DFT results

r²SCAN gives a (11-20)-oriented surface of Sc2CdO [R-3m, no. 166] a work function Φ of 3.20 eV.
r²SCAN gives a (02-3)-oriented surface of La8Sc7CrO24 [P-1, no. 2] a γ_surf of 1.26 J m-2.
r²SCAN gives MnCo3Ge2 [Pmma, no. 51] an E_f of -0.03 eV/atom.
r²SCAN+rVV10 predicts that YScAl [Cmcm, no. 63] has a rigidity modulus of 42 GPa and a Young modulus of 103 GPa.
r²SCAN+rVV10 gives a (120)-oriented surface of wurtz-stannite Ag2CdGeS4 (remark: perhaps lowered by a distortion) a γ_surf of 0.37 J m-2.
HSE06 predicts that Y4Zr3O12 [P-1] has a calculated minimum vertical gap between the valence and conduction bands of 6.01 eV, a crystallographic density Dx of 5.45 g/cm3 and an energy above the convex hull of competing phases of -14 meV/atom.
r²SCAN+rVV10 gives monoclinic strontium orthosilicate a V/N of 13.8 Å3/atom.
r²SCAN predicts that Ni5Zn2Si [Cmmm] has a crystallographic density Dx of 8.50 g/cm3, an energy above the convex hull of competing phases of 39 meV/atom, a cohesive energy of 4.17 eV/atom and a N(EF) of 0.29 per eV per atom.